DFT results

compound; space group; system; functional; result
CuZn2InSe4; I-42m; -; perturbation theory (r²SCAN); electronic permittivity, as AMSET was given it 8.1
Cu2ZnSiTe2Se2; C2; -; HSE06; "calculated least direct gap 1.39 eV; density 5.46 g/cm³; energy above competing phases 16 meV/atom"
BaAl4O7; Pnma; -; r²SCAN; bulk modulus 39 GPa
Sb4SiTe7; P-3m1; -; r²SCAN+D4; "shear modulus 22 GPa; Young's modulus 52 GPa"
LiSr2InB4O10; P2_1/c; -; r²SCANh, of the electrons alone, at long wavelengths; "birefringence 0.089; refractive index 1.688"
NaIn2Ga; P4/mmm; (210) surface; r²SCAN+rVV10; work function 3.4 eV
Mg2Ga2S5; P-3m1; -; Boltzmann equation in r²SCAN+rVV10; "share of the lattice thermal conductivity that is tunnelling between modes at 300 K by the Boltzmann equation in r2SCAN 1.84 %; ratio of the best direction's lattice thermal conductivity to the worst's at 300 K by the Boltzmann equation in r2SCAN 9.48; lattice thermal conductivity in its worst direction at 300 K by the Boltzmann equation in r2SCAN 1.49 W/(m K); mean width of the phonons, as a share of their frequency, at 300 K by the Boltzmann equation in r2SCAN 1.35 %; mean lattice thermal conductivity in r2SCAN with dispersion forces at 300 K 9.91 W/(m K)"
ZrPd2P2; P-3m1; -; phonons alone in r²SCAN, at 300 K; "mean free path of electrons at 300 K in r2SCAN, with any correction for spin-orbit coupling 4.1 nm; phonon-limited resistivity at 300 K 23.44 μΩ cm"
SrGa2Te4; Cccm; -; HSE06; "complexity factor of the electrons in HSE06 1; electron mass in HSE06, in the lightest direction 0.23 mₑ; electron mass in HSE06, in the heaviest direction 0.25 mₑ; least vertical distance from the electrons' band to the next, near its edge, in HSE06 1.35 eV; assured complexity factor of the electrons in HSE06 1; assured density-of-states mass of the electrons in HSE06 0.23 mₑ"
Cs2Pd3Se4; Fmmm; -; HSE06; volume 30 Å³ per atom
GdAlO3 perovskite; Pnma; -; HSE06, on the structure from r²SCAN; electronic permittivity 3.93
YPtGa; Pnma; -; Eliashberg theory (on r²SCAN's linear response, with PBEsol's spin-orbit correction); "product of λ and the phonons' mean square energy 85.3 meV²; logarithmic mean energy of the phonons that couple in r2SCAN, with any correction for spin-orbit coupling 10.7 meV"